| compound | symmetry | system | theory | remark | result |
|---|---|---|---|---|---|
| ordered Ga0.75Al0.25N | Pmm2 | N-site C (next to 1 Al and 3 Ga), substituted fraction x = 1/16 | r²SCAN+D3(BJ)-ATM | - | net spin magnetization integrated over the cell 1 μB; maximum spin magnetic moment on a single atom 0.410 μB |
| Nb6PtAg | Pm-3 | Cu substituting for Pt, 1 in 4 | WC | - | electronic DOS in a window of about ±0.4 eV centered on the Fermi energy 1.062 states/eV per atom |
| Fr2TaOCl5 | I4mm | (100) surface, 3.5 Å film | r²SCAN+D3(BJ)-ATM | - | E_vac − E_VBM 6.64 eV |
| UCrO4 | P21/c | - | DFT-PBEsol | - | formation energy -2.61 eV per atom |
| MgZrNi2Bi2 | Fdd2 | - | DFT (r2SCAN) | - | cell parameter a 8.793 Å; unit-cell parameter b 8.795 Å; length of lattice vector c 12.43 Å |
| ordered LiBr0.5I0.5 | I-42d | - | DFT (LDA) | - | bulk modulus B 20 GPa |
| MoPt2-type WPt2(010) slab | - | t_film = 5.9 Å | SevenNet-l3i5 (machine-learned potential) | - | surface energy 2.39 J/m^2 |
| Li2CaAg2As2(10-11) slab | R-3m | t_film = 11.2 Å | hybrid DFT (HSE06) | doubtful: it includes the strain energy of another functional's geometry | surface energy 0.81 J/m^2 |
| ordered Hf0.5Ti0.5Ir2Zn | P4/mmm | Ti-site Mn, substituted fraction x = 1/4 | PET-OMat-S (machine-learned potential) | - | substitutional energy 1.69 eV |
| double perovskite Ca2AlNbO6 | - | - | DFT-PBEsol | doubtful | mh* (harmonic average over directions) 3.968 m₀ |
| Ag2NiGaF8(010) slab | Cmmm | t_film = 11.1 Å | DFT-PBEsol | - | electronic DOS in a window of about ±0.2 eV centered on the Fermi energy 0.399 states/eV per atom; spin polarization ratio near the Fermi energy -11.43 %; maximum spin magnetic moment on a single atom 1.242 μB |
| V6SiC3 | P21/m | Si-site In, substituted fraction x = 1/4 | DFT-PBEsol | - | electronic DOS in a window of about ±0.4 eV centered on the Fermi energy 0.670 states/eV per atom |
| ZB InP | - | In-site Bi, substituted fraction x = 1/16 | DFT (r2SCAN) | - | cell parameter a 5.944 Å; ⟨dNN⟩ (dopant site, 4-fold coordination) 2.765 Å; atomic volume change ΔΩ/Ω0 1.911 % |
| Ti2Ge | P-62m | - | DFT (r2SCAN) | - | cell parameter a 6.929 Å; length of lattice vector c 3.516 Å; D_calc 5.736 g cm⁻³; mean NN distance 2.611 Å; min. internuclear distance 2.512 Å |
| Ge5Si7 | Pmm2 | - | hybrid DFT (HSE06) | - | calculated maximum gap around the Fermi energy 0.976 eV; calculated occupied-unoccupied gap 0.976 eV |
| HfTi4MoSi4 | P4/m | - | DFT (r2SCAN) | - | electronic DOS in a window of about ±0.4 eV centered on the Fermi energy 0.478 states/eV per atom; Hf5MoSi4–Ti5MoSi4 mixing energy (P4/m endmembers as reference) 29.24 meV per atom |